monoclinic ordered PdSi0.75Ge0.25 in Pm by r2SCAN meta-GGA (remark: doubtful: it includes the strain energy of another functional's geometry) → formation energy referenced to the Pnma phases of PdSi and PdGe 5.119 meV atom⁻¹